DFT results

Neutral titanium on the silver site (Ti(Ag)) in Ti₃Ag₂ [I4/mmm] (25-atom host supercell, Ag-rich regime) was studied in HSE06 hybrid DFT (remark: doubtful: it includes the strain energy of another functional's geometry), where its formation energy E_f equals 0.90 eV. A lithium substitutional on silver (Li(Ag)) (13-fold site) in Pd₂Ag₇ [P-62m] (substituted fraction x = 1/21) was studied in r2SCAN meta-GGA, where its cell parameter a equals 7.858 Å, its cell parameter along the c axis equals 2.826 Å, its mean dopant-site bond length (CN = 13) equals 2.911 Å and its relative change in volume per atom equals -0.459 %.